| Formula | Symmetry | Case | Theory | Remark | Result |
|---|---|---|---|---|---|
| amorphous InGaZnO_x (In/Ga/Zn molar ratio 4/2/3) | - | O atom (of a hydroxyl; neighbours In at 2.17 Å (which has 5 O), In at 2.32 Å (6 O), In at 2.34 Å (6 O); H at 0.974 Å; 0.97 Å from the defect) at interstitial H (charge +1; as a hydroxyl; nearest metals Zn at 2.4 Å, In at 2.4 Å, In at 2.7 Å, In at 2.8 Å and In at 3.0 Å) | LAK on r2SCAN geometries | such values missed their lab check; a learned potential made the glass | ¹⁷O C_Q -6.66 MHz; electric field gradient asymmetry parameter 0.21 |
| bare Ru(0001) slab | - | reaction [C6H13S]* + HfCl4 → Cl* + [C6H13S]HfCl3 at a full inhibitor layer of hexanethiol (bound by HexSH → C6H13S* + ½ H2; 5.7 per nm²), 1.57 nm² cell | r2SCAN+rVV10 | not checked against measurements; the separated products may be too high | reaction energy to the fully separated products, referenced to the separated reactants 1.90 eV |
| the gas-phase reaction SiMe2(NMe2)2 + H2O → SiMe(NMe2)2(OH) + CH4 | - | - | CCSD(T)//PBE0-D3(BJ) | not checked against measurements; the barrier from the reactants' complex may be much higher | ΔH‡ (298 K), one step, relative to separated reactants 192.9 kJ/mol |
| bare Mo(110) | - | reaction Mo(CO)6 → Mo(CO)5* + CO* at a full inhibitor layer of hexanethiol (bound by HexSH → C6H13* + S* + ½ H2; 2.6 per nm²), 1.54 nm² cell | rev-vdW-DF2//r2SCAN+rVV10 | not checked against measurements; other bonds change too; the inhibitors move aside, over an unknown barrier | ΔEr for forming the adsorbed products from the non-interacting reactants -1.10 eV |
| gas-phase dissociative ionization e⁻ + Mg(NMe2)2 → Mg(NMe2) + NMe2⁺ + 2 e⁻ | - | - | B2GP-PLYP-D3(BJ)//ωB97X-D3(BJ) | not checked against measurements; a ground state's spin is unsure; the ion is taken intact, though it has a lower isomer | reaction threshold energy from thermochemistry at 0 K 11.65 eV |
| substitutional aluminum on the indium site with additional hydrogen in the vicinity of the amorphous Al₂O₃/bixbyite In₂O₃(001) interface | - | 6.6 Å into the bixbyite In2O3 from interface 1 | TASK | one site in one model; a metastable level in HSE06; its depth differs with its charge; the same calculation in HSE06 missed its lab check | +3/+2 ionization level above the VBM of bixbyite In₂O₃ 0.20 eV |
| free pair of neutral potassium and gallium atoms | - | lowest electronic state found, relative to the separate atoms | scalar-relativistic r2SCAN | not checked against measurements | interaction energy at a separation of 0.2 Å 10943.8 eV; interaction energy at a separation of 0.25 Å 6694.7 eV; interaction energy at a separation of 0.3 Å 4316.1 eV; interaction energy at a separation of 0.35 Å 2932.5 eV; interaction energy at a separation of 0.4 Å 2088.4 eV; interaction energy at a separation of 0.45 Å 1536.3 eV |
| aqueous-phase reaction of F⁻ with GeH(SiH₃)(OH)-H (SiGe cluster model) that breaks the Ge-H bond | - | 3 further explicit waters, etchant at 1 mol/L, associative path | ωB97M-V/C-PCM//B3LYP-D4 | this method missed its lab check | ΔGRC relative to isolated reactants (T = 25 °C) 25.6 kJ/mol; free-energy difference at 25 °C (first intermediate, an adduct, minus separated reactants) 35.5 kJ/mol; G(INT2) − G(separated reactants) at 25 °C (bond broken, new group on the center) 139.8 kJ/mol; Gibbs energy ΔG of transition state 3 (hydrogen transfer step) with respect to infinitely separated reactants at 25 °C 143.2 kJ/mol; G(product complex) − G(separated reactants) at 25 °C 13.9 kJ/mol |
| InGaZnO₄ quenched into the amorphous state at 270 K ps⁻¹ | - | O atom (bonded to 2 In and 2 Zn; 3.73 Å from the defect) at an O vacancy holding one H (charge -1; as H on metal; the missing O was bonded to 1 In, 1 Ga and 2 Zn; nearest metals Zn at 1.8 Å, In at 2.0 Å, Ga at 2.2 Å, Zn at 2.3 Å and In at 3.4 Å) | LAK on r2SCAN geometries | such values missed their lab check; a learned potential made the glass; it may ionize in a larger cell; metals trap two of the electrons, and in HSE06 such forms are almost never as stable as charge +1; includes a lasting rearrangement of the glass; the sign means little, as η is near 1 | ¹⁷O C_Q 2.58 MHz |
| gas-phase dissociative ionization e⁻ + TiF2(NMe2)2 → TiF2(NMe2) + NMe2⁺ + 2 e⁻ | - | - | PBE0-D3(BJ)//ωB97X-D3(BJ) | not checked against measurements; a ground state's spin is unsure; the ion is taken intact, though it has a lower isomer | reaction threshold energy from thermochemistry at 0 K 11.73 eV |
| γ-ZrH | P4₂/mmc | r2SCAN structure | PBEsol | - | average carrier speed at the Fermi level 4.11 ×10⁵ m/s |
| orthorhombic perovskite SrNbO₃ | - | r2SCAN structure, axes a < c < b | LAK + Boltzmann transport with a constant mean free path | the same calculation in r2SCAN missed its lab check | ordinary RH (B ∥ a, B → 0, 295 K) -3.07 ×10⁻¹⁰ m³/C; 295 K ordinary Hall coeff. (low field, B along b, − for electrons, + for holes) -3.12 ×10⁻¹⁰ m³/C; normal Hall coefficient at 295 K in a weak magnetic field parallel to c (negative for n-type conduction) -3.06 ×10⁻¹⁰ m³/C; directional mean of the ordinary Hall coefficient for ωcτ ≪ 1 at 295 K (RH < 0 for electrons) -3.08 ×10⁻¹⁰ m³/C |
| Ba-site-substituted BaTiO₃ in the perovskite structure (2 Ca per 8 f.u.) | - | one quasi-random cell, stress-free | LDA | not checked against measurements; the perovskite cell's tilts and polarity may come from its cation order | total energy relative to the perovskite end members (0.75 BaTiO₃ + 0.25 CaTiO₃) 111.6 meV per formula unit |
| amorphous InGaZnO_x (In/Ga/Zn molar ratio 2/1/1) | - | O atom (bonded to 2 In and 1 Ga; 3.26 Å from the defect) at an O vacancy holding one H (charge +1; as H on metal; the missing O was bonded to 3 In and 1 Zn; nearest metals Zn at 1.9 Å, In at 2.1 Å, In at 2.5 Å, In at 2.6 Å and Zn at 3.5 Å) | r2SCAN | not checked against measurements; a learned potential made the glass; without the cell's charged background, about 0.2 eV higher per unit of positive charge; with the core hole its sign may differ | initial-state chemical shift of the O 1s binding energy from its mean in the defect-free film -0.14 eV; initial-state O 1s core-level binding energy shift relative to the same atom in the defect-free structure 0.06 eV |
| m-ZrO₂(-111) hydroxylated with 4.5 bridging OH nm⁻² | - | tetrakis(dimethylamido)zirconium adsorbed on a full inhibitor layer of acetic acid (bound by AcOH + OH* → C2H3O2* + H2O; 4.5 per nm²), less one molecule per cell,, 1.33 nm² cell | transition-state theory on rev-vdW-DF2//r2SCAN+rVV10 | not checked against measurements; with estimated vibrations | decadic logarithm of the molecular desorption rate constant in s⁻¹ at 150 °C 12.9 |
| amorphous InGaZnO_x (In/Ga/Zn molar ratio 3/1/2) | - | In atom (bonded to 5 O; 3.17 Å from the defect) at an O vacancy (charge +2; the missing O was bonded to 2 In and 2 Zn; nearest metals Zn at 2.1 Å, In at 2.4 Å, In at 2.5 Å, Zn at 2.5 Å and In at 3.2 Å) | LAK on r2SCAN geometries | such values missed their lab check, which had only other elements; a learned potential made the glass | ¹¹⁵In NQCC (C_Q) -320 MHz |
| otherwise H-covered Si(110) | - | band of the bend of SiH bonded to three Si (4 modes per cell) at the reacting site before the step SiH2Cl2(g) → SiH2Cl* + Cl* (at two bonded surface atoms (bare Ge and bare Ge)), 1.3 nm² cell | rev-vdW-DF2 | - | intensity-weighted harmonic frequency ΣI_iω_i/ΣI_i 603 cm^-1 |
| aqueous cleavage of the Si-N bond of SiF-NH at a corner of the cage Si4(NH)6, whose other corners bear H (a cluster model of silicon nitride) by water | - | 3 further explicit waters, in pure water, associative path | LC-ωPBE-D3(BJ)/SMD//B3LYP-D4 | this method missed its lab check; ωB97M-V's Si-N barriers are far below those from measured etch rates | activation free energy at 25 °C (largest rise from the reactants or any earlier minimum) 68.9 kJ/mol; log10 of the Eyring rate constant per bond (s⁻¹) in pure water at 25 °C 0.7 |
| hydroxylated monoclinic HfO₂ (-111) facet with 2.3 terminal OH and 2.3 μ-OH groups per nm² | - | Ru atom (in C7H9Ru; bonded to 5 C, and to 3 O and Hf of the surface) of the adsorbed product of the step O-H* + Ru(EtCp)2 → O-Ru(EtCp)* + EtCpH, coverage 0.76 per nm² | r2SCAN on r2SCAN+rVV10 geometries | the product may have lower forms | Ru Bader charge (ground state) 0.71 e; Ru Bader charge (core-hole state, incl. hole charge) 0.54 e; Bader electrons gained by the adsorbate upon core-hole creation (overestimates the charge transfer) 0.46 |
| ZrOsGe | P-62m | r2SCAN structure | LAK + Boltzmann transport with a constant mean free path | the same calculation in r2SCAN missed its lab check; a component's sign depends on the scattering that is assumed; so anisotropic that a polycrystal's value can lie far from the mean | ordinary RH (B ∥ a, B → 0, 295 K) -0.903 ×10⁻¹⁰ m³/C; normal Hall coefficient at 295 K in a weak magnetic field parallel to c (negative for n-type conduction) -12.7 ×10⁻¹⁰ m³/C; directional mean of the ordinary Hall coefficient for ωcτ ≪ 1 at 295 K (RH < 0 for electrons) -4.85 ×10⁻¹⁰ m³/C |
| gas-phase dissociation Sn(hmds)2 → Sn(hmds) + hmds | - | hmds: bis(trimethylsilyl)amido | PBE0-D3(BJ)//ωB97X-D3(BJ) | not checked against measurements | ΔE_diss(0 K) 3.27 eV |
| SiO₂ | P3₁21 | α-quartz structure, in tension along [0001], other stresses relaxed | r2SCAN | - | true axial stress σt under 1% tensile strain 1.03 GPa; true axial stress σt under 2.5% tensile strain 2.56 GPa; true axial stress σt under 5% tensile strain 5.00 GPa; true axial stress σt under 7.5% tensile strain 7.31 GPa; true axial stress σt under 10% tensile strain 9.76 GPa; true axial stress σt under 12.5% tensile strain 13.0 GPa |
| free pair of neutral technetium and thallium atoms | - | lowest electronic state found, relative to the separate atoms | scalar-relativistic LDA | not checked against measurements; lacks spin-orbit coupling, which matters here | interaction energy at a separation of 1.1 Å 179.7 eV; interaction energy at a separation of 1.2 Å 117.3 eV; interaction energy at a separation of 1.3 Å 77.01 eV; interaction energy at a separation of 1.4 Å 50.59 eV; interaction energy at a separation of 1.5 Å 33.16 eV; interaction energy at a separation of 1.6 Å 21.28 eV |
| interstitial oxygen near the SiO₂/Si(110) heterointerface | - | 0.3 Å into the Si from interface 1, bonded to 3 Si at charge +2, bonded to 2 Si at charge 0 | TASK | one site in one model; shallow levels aren't counted | charge state of lowest formation energy over the whole Si band gap 0.00 e |
| t-ZrO₂:Al (P42/nmc) with 6.25% Al on the cation sublattice and 1.56% charge-compensating V_O on the O sublattice | - | clamped to the polar phase's (111) plane at +2% biaxial strain, in its own lowest orientation, one quasi-random Zr30Al2O63 cell | LDA | not checked against measurements; the tetragonal cell is distorted, and is tetragonal only on average | min(apc, bpc, cpc) 5.050 Å; second-longest pseudocubic lattice parameter 5.051 Å; largest pseudocubic lattice parameter 5.161 Å |
| initially bare GaAs(110), after adsorbing 17.7 Cl per nm² | - | removal of one surface atom as GaCl3(g), 1.35 nm² cell | HSE06//r2SCAN+rVV10 | not checked against measurements; a rebuilt layer, which a real surface needn't reach; an upper bound | minimum removal energy over the sites sampled, any ligands coming from the surface 0.28 eV |
| cyclo-CH₂CHCHCHCH₂CHCHCH adsorption structure on Rh(111) | - | - | rev-vdW-DF2 | this method missed its lab check | ΔEf [CH₄(g)/H₂(g) reference] 6.11 eV |
| the gas-phase reaction Si(CH3)2(N(CH3)2)2 + cyclo[NHSiH2NHSiH2] → Si(CH3)2(N(CH3)2)(cyclo[NSiH2NHSiH2]) + HN(CH3)2 | - | second reactant: a molecular model of a silazane ring of two Si; surface modeled: silicon nitride | ωB97M-V//ωB97X-D3(BJ) | not checked against measurements; a structure keeps a stray imaginary mode | activation enthalpy ΔH‡ at 298 K for the singlet pathway from isolated reactants 110.3 kJ/mol |
| AlN | P6₃mc | wurtzite structure, in shear on (0001) along [2-1-10], other stresses relaxed | PBEsol | - | true shear stress τ at γ = 1.4% 1.55 GPa; true shear stress τ at γ = 3.5% 3.86 GPa; true shear stress τ at γ = 7% 7.50 GPa; true shear stress τ at γ = 10.5% 10.7 GPa; true shear stress τ at γ = 14% 13.5 GPa; true shear stress τ at γ = 17.5% 15.6 GPa |
| the gas-phase dissociation Ru(EtCp)(CO)2⁻ → Ru(CO)2 + EtCp⁻ | - | - | ωB97M-V//ωB97X-D3(BJ) | not checked against measurements | reaction energy for dissociation at 0 K 4.20 eV |
| an adlayer of tmeda on Co/Si-terminated CoSi(100) | - | 1.56 nm² cell, tmeda: tetramethylethylenediamine | r2SCAN+rVV10//rev-vdW-DF2 | not checked against measurements; the slab's lower magnetic state isn't used | E_ads per adsorbate at 0.6 nm⁻² (average, negative = bound) -2.31 eV; E_ads per adsorbate at 1.3 nm⁻² (average, negative = bound) -1.92 eV; E_ads per adsorbate at 2.6 nm⁻² (average, negative = bound) -1.62 eV |
| NiAl | Pm-3m | hafnium replacing aluminum (Hf_Al) | r2SCAN + defect scattering theory | not checked against measurements | specific residual resistivity (dilute limit) 6.36 μΩ cm per at.% |